- AuZnRbTe2 in Cmme, under biaxial strain of +1.2% in the (010) plane: CHGNet 0.3.0 (machine-learned potential) volume 36.0 Å³/atom
- carbon diselenide in Pbcn: rVV10 (remark: doubtful) hole mass (harmonic mean over directions) 0.663 m_e
- Hf4SnS7Se3 in P3m1: rev-vdW-DF2 mean electron effective mass 0.47 m_e
- C7H3ClN2O2 in P-1, -0.8% uniaxial strain along [010]: HSE06+D3 calculated band gap 3.88 eV
- Fe2PtAl3 in P4/mmm: LDA density of states within about 0.2 eV of the Fermi level 0.760 states/eV per atom, spin polarisation near the Fermi level -33.80 %, largest spin moment on one atom 0.249 μB
- C4H7BrINTe2 in Cc, at 6 GPa: HSE06 volume 12.9 Å³/atom
- C6H2Cl2O4 in P2_1/c: HSE06+D3 calculated smallest direct gap 2.049 eV
- Sn5S6Te4 in P3m1, under biaxial strain of +1.6% in the (0001) plane: TM density of states within about 0.4 eV of the Fermi level 0.239 states/eV per atom
- SnIn3Ag8 in R3m: HSEsol calculated band gap 0.00 eV
- GaNiZr4N2 in P-6m2: LAK calculated band gap 0.00 eV
- CdMgTe2 in Amm2: r2SCAN mean electron effective mass 0.18 m_e
- Pt3SnZrSe10 in P3m1: vdW-DF3-opt1 density of states within about 0.4 eV of the Fermi level 0.198 states/eV per atom